r²SCAN gives TiCr$_{3}$Mg$_{2}$S$_{8}$ in R-3m (at 300 kelvin) a frequency below which heat is carried in 100 nm grains (50%) of 79 cm-1 and a frequency below which heat is carried in 100 nm grains (90%) of 209 cm-1.